Simulation summary

r2SCAN meta-GGA predicts that Sc3NiN in Cmcm has a Sc 3d contribution to N(EF) in states per eV per Sc atom of 0.74, a Ni 3d contribution to N(EF) in states per eV per Ni atom of 0.30 and a N 2p contribution to N(EF) in states per eV per N atom of 0.061.